Calculated properties

* BaSrHfZrO6 (space group I-4), (100) surface, 11.7 Å film: DFT (PBE) mean nearest-neighbour distance 2.146 Å, z_max − z_min of the slab's atomic positions 10.83 Å, minimum nearest-neighbour distance 1.934 Å
* MgCdSSe (space group P3m1, no. 156), (11-20)-oriented surface, 4.2-Å-thick slab: DFT (PBEsol) mean nearest-neighbour distance 2.430 Å, z_max − z_min of the slab's atomic positions 2.564 Å, minimum nearest-neighbour distance 2.383 Å
* tantalum niobium phosphide TaNbP2 (space group Pc, no. 7), (010)-oriented surface, 14.1-Å-thick slab: DFT (PBEsol) mean nearest-neighbour distance 2.474 Å, z_max − z_min of the slab's atomic positions 13.09 Å, minimum nearest-neighbour distance 2.361 Å
* Hf3Se4STe, 2D sheet: DFT (PBE) mean nearest-neighbour distance 2.645 Å, thickness d from the bottommost to the topmost atom 3.431 Å, unit cell dimension a 6.547 Å, lattice constant b 11.35 Å, average distance from Se to its 3 nearest neighbors 2.685 Å, average distance from S to its 3 nearest neighbors 2.544 Å